With MS2, we obtain for cubic perovskite calcium hafnate in Pm-3m a mean electron effective mass of 0.50 m_e.
With DFT (PBE), we obtain for Ba3CdP2O in P4/mmm (same cell size and shape as Ba3ZnP2O) a mean electron effective mass of 0.52 m_e.
With AM05+U, we obtain for sulvanite copper niobium sulfide a mean electron effective mass of 1.16 m_e.
With r2SCAN meta-GGA, we obtain for Ruddlesden–Popper Sr3Ti2O7 in I4/mmm a mean electron effective mass of 0.64 m_e.